Computed values

formula; case; method; result
gaseous Te(SH); name: (sulfanyl)tellurium; ωB97X-D3(BJ); Te–S separation 2.323 Å
gaseous TeS⁺; doublet, cation of: tellurium monosulfide; ωB97X-D3(BJ); Te–S separation 2.124 Å
gaseous Te(SMe)2⁺; doublet, cation of: bis(methanethiolato)tellurium; ωB97X-D3(BJ); "Te–S interatomic distance (central atom to ligand) 2.315 Å; S-Te-S bond angle 100 °"
gaseous TeS⁻; doublet, anion of: tellurium monosulfide; ωB97X-D3(BJ); Te–S separation 2.301 Å